Computed values

| Formula | Symmetry | Case | Functional | Result |
|---|---|---|---|---|
| BiSb₃Se₄Te₂ | Cm | two-dimensional crystal, 1-layer | HSE06@PBE | computed smallest direct gap 1.486 eV |
| Hf2Pt2S3Se5 | Cm | - | sX-LDA | computed smallest direct gap 0.821 eV; hole mass (harmonic mean over directions) 0.584 m_e |